Simulation summary

Calculations on α-Bi2SeO5 (Aem2) (+1.5% uniaxial strain along [001], other dimensions held) with PBE+D3(BJ) yield an avg. NN distance r_NN of 1.959 angstrom, a shortest Se–neighbor distance in the first coordination shell of 1.718 angstrom and a longest Se–X distance (X = first-shell neighbor) of 1.756 angstrom.